Simulation summary

| Compound | Symmetry | System | Theory | Remark | Result |
|---|---|---|---|---|---|
| ScCoSi | P4/nmm | - | PBEsol | - | formation energy per atom -0.86 eV/atom |
| Cd2Zn2STeSe2 | Amm2 | - | PBEsol | - | S-wave velocity of the polycrystalline material 1.935 km/s; elastic Debye temperature θ_D 219.3 K |
| MgGaAlSe2STe | P1, triclinic | - | PBEsol | - | direction-averaged optical dielectric constant 6.559; direction-averaged n(0) 2.561 |
| Rh10SnPb | C2/m, monoclinic | uniaxially strained by +2% along [100] | PBEsol | without LO-TO splitting | top zone-centre optical mode 228 cm-1 |
| MgVAsO2F8 | Cm | - | HSE06+D3(BJ) | - | lowest optical phonon frequency at Γ (imaginary shown as negative) 45.46 cm-1 |
| In5P2N2Sb | Cm, monoclinic | - | PET-OMat-S (machine-learned potential) | - | compression modulus 67 GPa |
| Ga4P2AsSb | P3m1 | - | LDA | - | formation energy per atom -0.25 eV/atom |
| ZrSn2N4 | R3m, rhombohedral | - | HSE06 | - | calculated smallest valence-to-conduction band gap at the same k-point 2.013 eV |